[PET-OMAD-S (machine-learned potential)] trigonal In2MgPd3 in #164: transverse speed of sound in a polycrystal = 1.920 km/s, elastic Debye temperature = 252.5 K